First-principles data

GGA-PBE gives the (001) facet of FeB-type manganese monoboride (slab thickness = 8.2 Å) a surface energy per unit area of 3.2 J/m^2. PBEsol+D3 predicts that InGaAlSb3 (Imm2) has a calculated direct gap Eg,dir of 0.304 eV.